Simulation summary

At the r²SCAN level, a (201̄)-oriented RuY₃Ge₃ surface [C2/m] shows a γ_surf of 1.0 J m-2.
According to r²SCAN, a (110)-oriented GaZn₂CuS₄ surface [I4̄2m] has a γ_surf of 0.6 J m-2.
According to r²SCAN, a (101̄2)-oriented Hf₃InN₂ surface [P6₃/mmc] has a γ_surf of 1.7 J m-2.
At the r²SCAN level, a (110)-oriented WTa₁₅Zn₈N₃₂ surface [Cm] shows a γ_surf of 1.5 J m-2.
At the DFT-LDA level, the (111) surface of Ta5Mo [P4/mmm] shows a γ_surf of 3.0 J m-2.
At the r²SCAN level, the (121) surface of FeIr4 [I4/m] shows a γ_surf of 2.4 J m-2.
According to r²SCAN+rVV10, a (113)-oriented LaRbSe₄ surface [P4/nbm] has a γ_surf of 0.5 J m-2.
At the r²SCAN level, the (0001) surface of Sc2NbAlB8 [P6/mmm] shows a γ_surf of 1.8 J m-2.
According to r²SCAN, a (103)-oriented Ga₅Pd₂Sc₅ surface [Immm] has a γ_surf of 1.4 J m-2.
At the r²SCAN+rVV10 level, a (100)-oriented η-carbide-type Pd₂Zr₄O surface shows a γ_surf of 2.1 J m-2.
At the r²SCAN level, a (201̄)-oriented Al₂Ca₃As₄ surface [C2/c] (remark: may be polar) shows a γ_surf of 0.8 J m-2.
At the r²SCAN+rVV10 level, a (012)-oriented SbTeSe₃ surface [P2₁/m] (remark: perhaps lowered by a distortion) shows a γ_surf of 0.2 J m-2.
At the r²SCAN level, a (0001)-oriented Mo₄Nb₃Ti₂ surface [P3̄m1] shows a γ_surf of 2.4 J m-2.
According to r²SCAN, a (001)-oriented AgRh₄Sc₅ surface [P4/mmm] has a γ_surf of 1.3 J m-2.
According to r²SCAN+rVV10, the (10-17) surface of FeSb2Se4 [R-3m] has a γ_surf of 0.3 J m-2.
According to r²SCAN, a (110)-oriented sigma-PtNb₂ surface has a γ_surf of 2.5 J m-2.